Crystal & Space group & Case & Functional & Remark & Result \\
\hline
the gas-phase ion-pair formation e⁻ + Se(CF3)Cl → SeCl⁻ + CF3⁺ + e⁻ & - & - & ωB97M-V//ωB97X-D3(BJ) & not checked against measurements & thermodynamic threshold energy at 0 K 9.06 eV \\
gas-phase dissociative ionization e⁻ + SnMe3(NMe2) → SnMe3⁺ + NMe2 + 2 e⁻ & - & - & r2SCAN-D4//ωB97X-D3(BJ) & not checked against measurements & thermodynamic threshold energy at 0 K 8.82 eV \\
one Ti atom on free-standing monolayer 1H-MoSe2 with two Se vacancies, one in each face and as close as they can be & - & at the transition state for passing through & r2SCAN+rVV10 & - & structural deformation energy of the sheet 4.88 eV \\
clean, 2×1-reconstructed (001) face of silicon & - & band of the scissor of SiH2 bonded to C and Si (mixed with the antisymmetric deformation of SiH3 bonded to Si; one mode per cell) at the reacting site after the step Si2H6(g) → Si2H5* + H* (at the two atoms of one dimer (bare Si and bare C)), 2.4 nm² surface cell & rev-vdW-DF2 & not checked against measurements; the product may have lower forms & IR intensity per cell from the dynamic dipole normal to the surface 0.4 km/mol \\
the aqueous half-reaction [Cu(C2H4NO2)2(H2O)] + e⁻ ⇌ [Cu(C2H4NO2)2]⁻ + H2O & - & ligand, in any protonation state: glycinate & r2SCAN-D4/SMD//B3LYP-D4 with no outer waters and a literature proton hydration energy & the same calculation in ωB97M-V/SMD missed its lab check; the method's mean absolute error on like measurements is 0.26 V & E° vs SHE -0.63 V \\
dissociation of NiBr(NH2)⁻ into Ni(NH2) and Br⁻ in the gas phase & - & - & ωB97M-V//ωB97X-D3(BJ) & not checked against measurements & 0 K dissociation energy 2.42 eV \\
SiCl2OCH(CH3)2* dissociation to CH3CH(CH3)O* and SiCl2* on the silicon-terminated (021) surface of C49-phase TiSi2 (a < c < b setting) & - & - & optB88-vdW//rev-vdW-DF2 & not checked against measurements & reaction energy for separately adsorbed reactants and products -0.30 eV \\
amorphous phase of In-Ga-Zn-O with 1:3:6 cation stoichiometry & - & O atom (bonded to 1 In, 1 Ga and 1 Zn; to 1 In, 1 Ga and 2 Zn without the defect; 1.62 Å from the defect) at interstitial H (charge -1; as a hydroxyl; nearest metals Zn at 2.4 Å, Zn at 2.4 Å, Zn at 2.6 Å, Ga at 2.7 Å and Ga at 2.8 Å) & r2SCAN & not checked against measurements; a learned potential made the glass; metals trap two of the electrons, and in HSE06 such forms are almost never as stable as charge +1; includes a lasting rearrangement of the glass; without the cell's charged background, about 0.2 eV higher per unit of positive charge; with the core hole its sign may differ & initial-state ΔBE(O 1s) vs. the O mean in the defect-free film 0.04 eV; initial-state O 1s core-level binding energy shift relative to the same atom in the defect-free structure -0.52 eV \\
interstitial hydrogen near the interface between amorphous Al2O3 and the underlying amorphous InGaZnO4 & - & 0.4 Å from interface 2 in a-InGaZnO4, bonded to 1 O for q = +1 and to 1 In for q = -1, EF at the VBM of a-InGaZnO4, relative to H2 molecules & HISS & one site in one model; its depth differs with its charge; not checked against measurements & defect formation energy E_f for q = -1 4.21 eV \\
one added water molecule (whole or as two hydroxyls) in amorphous InGaZnO4 (cooled at 3 K/ps) & - & at a site beside a void where it rests at charge 0 as two hydroxyls, with O bonded to In at 2.20 Å, In at 2.29 Å, In at 2.44 Å, and O bonded to Ga at 1.91 Å, Zn at 1.98 Å & HISS & a learned potential made the glass; not checked against measurements, and a related check on crystals missed; one site in one model & energy change on splitting the molecule into two hydroxyl groups -0.63 eV \\
Al adatom on CuAl(100) (C2/m, Al/Cu termination) & - & cut: ideal, termination: lowest energy, cell angle β: 125° & r2SCAN & not checked against measurements; this ideal face wouldn't be stable in equilibrium & hop-rate prefactor along [0-10] (Vineyard, harmonic approximation) 4.4 THz; modulus of the imaginary normal-mode frequency at the saddle-point configuration, jump along [0-10] 1.2 THz \\
isolated As⁰–Lu⁰ atom pair & - & lowest-lying state found, central collision (b = 0), energy in the centre-of-mass frame & scalar-relativistic PBE0 & not checked against measurements & classical turning point at 1 eV 1.901 Å; classical turning point at 3 eV 1.819 Å; classical turning point at 10 eV 1.639 Å; classical turning point at 30 eV 1.404 Å; classical turning point at 100 eV 1.133 Å; classical turning point at 300 eV 0.893 Å \\
BN & F-43m & Si substituting for B (Si_B), q = +1, defect density 1×10²⁰ cm⁻³, without phonon-carrier scattering & r2SCAN + T-matrix and Boltzmann transport & this method missed its lab check on dopants that give free carriers; the defect's scattering is probably a little low & phonon thermal conductivity at 200 K 1000 W/(m·K); phonon thermal conductivity at 400 K 390 W/(m·K); phonon thermal conductivity at 600 K 300 W/(m·K) \\
reaction in which aqueous H2O2 retains its O–O bond while splitting the Hf–N bond of a Hf(OH)3-NH2 cluster mimicking an oxidized hafnium nitride surface & - & 3 additional explicit waters, etchant concentration 1 mol/L, via initial coordination of the entering group to the metal & PBE0-D3(BJ)/SMD//B3LYP-D4 & this method missed its lab check; includes the metal's uptake of water; the metal may hold too few waters & G(reactant complex) − G(separated reactants) at 25 °C -118.6 kJ/mol; G_rel of the 1st TS (forming Hf–O bond, 25 °C, zero at separated reactants) -87.1 kJ/mol; G(first intermediate) − G(separated reactants) at 25 °C (intermediate with the bond intact and a new non-water group on the metal) -103.7 kJ/mol; TS2 free energy vs. free reactants (2 H transfers, 25 °C) -85.7 kJ/mol; G(INT2) − G(separated reactants) at 25 °C (bond intact, new non-aqua ligand on the metal) -118.4 kJ/mol; ΔG(separated reactants → TS3, 25 °C) for Hf–O formation coupled with 2 H transfers -108.0 kJ/mol \\
amorphous In-Zn oxide (In:Zn = 1:3) & - & O atom (bonded to 1 In and 3 Zn; 2.81 Å from the defect) at interstitial H (charge -1; as a hydroxyl; nearest metals Zn at 2.3 Å, Zn at 2.3 Å, Zn at 2.4 Å, Zn at 2.5 Å and Zn at 2.7 Å) & LAK on r2SCAN geometries & such values missed their lab check; a learned potential made the glass; it may ionize in a larger cell; metals trap two of the electrons, and in HSE06 such forms are almost never as stable as charge +1; includes a lasting rearrangement of the glass; the sign means little, as η is near 1 & C_Q (e²qQ/h) of ¹⁷O -2.73 MHz \\
isolated O⁰–Ir⁰ atom pair & - & lowest state found, classical two-body scattering using the repulsive portion of V(R), COM collision energy & scalar-relativistic r2SCAN & not checked against measurements & transport cross section at 100 eV 2.76 Å²; transport cross section at 300 eV 1.75 Å²; transport cross section at 1000 eV 0.942 Å²; transport cross section at 3000 eV 0.460 Å² \\
gas-phase dissociative electron attachment e⁻ + SeH(SMe) → Se(SMe)⁻ + H & - & - & ωB97M-V//ωB97X-D3(BJ) & not checked against measurements & thermodynamic threshold energy at 0 K 0.95 eV \\
amorphous Al2O3 surface bearing 7.2 OH groups per nm² & - & full inhibitor layer of (3-aminopropyl)triethoxysilane (bound by APTES + OH* → SiC9H22NO3* + H2O), 1.11 nm² periodic slab, molecular surface concentration 2.7 nm⁻² & r2SCAN+rVV10 & another form of the layer is likelier; one patch of a glass that a learned potential made; some protons have moved; the full layer is unfavourable at 200 °C and 100 Pa; the slab has a lower form & highest occupied state of the slab referenced to the vacuum level -4.42 eV; slab CBM position on the absolute (vacuum) energy scale -1.10 eV \\
*CH2CCH2 + *O → *CH2CCH + *OH on Mo(111) & - & - & harmonic transition-state theory on rev-vdW-DF2 & this method missed its lab check on barriers & lg(kf/s⁻¹) at 200 °C, site-normalised, unit coverages 3.0; lg(kf/s⁻¹) at 300 °C, site-normalised, unit coverages 4.8; lg(kf/s⁻¹) at 400 °C, site-normalised, unit coverages 6.0; log10 kb (s⁻¹ per site, unit coverages) at 300 °C 2.9 \\
4-layer stack of InSe in AbbA BccB CbbC BaaB stacking & - & stacking listed bottom to top, anions in uppercase & HSE06 on r2SCAN+rVV10 geometries & not checked against measurements & theoretical electronic band gap 1.52 eV \\
interstitial H in non-crystalline Ga2O3 & - & q = -1, O–H group with O–Ga = 1.88, 1.92 Å and H···O = 2.56 Å to the next O & r2SCAN & a learned potential made the glass; this method's wavenumbers just missed their lab check & harmonic O-H stretching frequency 2732 cm⁻¹; d(O–H) 1.012 Å; net atomic charge of H from Bader analysis 0.50 e \\
gaseous MoO2Cl(OEt) & - & name: chloro(ethoxo)dioxomolybdenum & ωB97M-V//ωB97X-D3(BJ) & the ion is at best metastable & E(cation, optimized) − E(cation, neutral geometry) -0.73 eV \\
Co at the (10-13)[1-210] symmetric tilt grain boundary in hcp Ru & - & one solute atom per 0.67 nm² & RPBE & the same calculation in r2SCAN missed its lab check & E_seg,min (from a bulk Ru substitutional site, negative if bound) -0.26 eV \\
RuO4 on clean monoclinic HfO2(-111) & - & molecularly adsorbed at 0.76 per nm² & rev-vdW-DF2//r2SCAN+rVV10 & not checked against measurements; the gap nearly closes, so it's sensitive to the cell and method & Ead (negative values indicate attraction to the surface) -1.04 eV \\
the reaction NH* → H* + N* on Al/Ni-terminated NiAl(110) precovered with 10.7 O per nm² & - & 0.94 nm² cell & harmonic transition-state theory on RPBE//rev-vdW-DF2 & the surface itself rearranges & log10 kb (s⁻¹ per site, unit coverages) at 300 °C 3.9 \\
an isolated pair of neutral Ne and Fe atoms & - & lowest electronic state found, relative to the separate atoms & scalar-relativistic Hartree-Fock & not checked against measurements & V(r = 0.45 Å) 721.5 eV; V(r = 0.5 Å) 516.5 eV; V(r = 0.6 Å) 285.9 eV; V(r = 0.7 Å) 174.3 eV; V(r = 0.8 Å) 113.0 eV; V(r = 0.9 Å) 74.42 eV \\
the gas-phase dissociation HfFCl2 → HfFCl + Cl & - & - & B2GP-PLYP-D3(BJ)//ωB97X-D3(BJ) & not checked against measurements & dissociation energy at 0 K 5.20 eV \\
atomic Cl adsorbed on bare Cu(110) & - & coverage 0.93 per nm² & r2SCAN+rVV10 & - & Bader net charge on the adsorbed molecule or its fragments -0.57 e; Δφ upon adsorption 0.31 eV; absolute Hirshfeld spin moment of the adsorbate 0.00 μB \\
amorphous Si3N4 with 4.3 NH2 and 4.3 NH per 100 Å² of surface & - & tris(dimethylamino)(methyl)silane adsorbed, surface cell area 1.16 nm² & transition-state theory on HSE06-D3(BJ)//r2SCAN+rVV10 & not checked against measurements; one patch of a glass that a learned potential made; the slab has a lower form & activation energy of non-dissociative desorption at 250 °C (Arrhenius) 0.77 eV; common logarithm of k_des in s⁻¹ for the molecularly adsorbed species leaving intact at 150 °C 9.2; common logarithm of k_des in s⁻¹ for the molecularly adsorbed species leaving intact at 250 °C 11.0; common logarithm of k_des in s⁻¹ for the molecularly adsorbed species leaving intact at 350 °C 12.2; common logarithm of k_des in s⁻¹ for the molecularly adsorbed species leaving intact at 450 °C 13.0 \\
TiN(001)/m-HfO2(010)/TiN(001) stack with 3.7 extra O atoms per nm² & - & added Nb atom (bonded to 6 O at 1.80 to 2.21 Å; 2.9 Å into the monoclinic HfO2(010) from the electrode's outer plane) at Nb on Hf's site (2.9 Å into the monoclinic HfO2(010) from the electrode's outer plane) in a stack & LAK ΔSCF on r2SCAN geometries & atoms' shifts narrowly missed their lab check; one small model of the interface; a final state screened by an electron from the metal, up to 1 eV under the poorly screened one; the oxide's binding energies are probably too high & ΔEB(Nb 3d) relative to NbF5 vapor (solid referred to the Fermi level, vapor to the vacuum level) -11.23 eV \\
an O vacancy with added NH near the interface of amorphous SiO2 on amorphous InGaZnO4 & - & 1.2 Å into the amorphous InGaZnO4 from interface 2 & HSE06 & one site in one model; includes a wider rearrangement of the stack; a lower structure may be missing; not checked against measurements & energy gained on binding a free NH radical with the Fermi energy at midgap in amorphous InGaZnO4 2.99 eV \\
the gas-phase reaction SiCl3F → SiCl2F + Cl & - & - & a collision-limit estimate on CCSD(T)//PBE0-D3(BJ) with Lindemann falloff & not checked against measurements & decadic logarithm of the maximum rate coefficient in s⁻¹ at 300 °C in 100 Pa of N2 -25.7 \\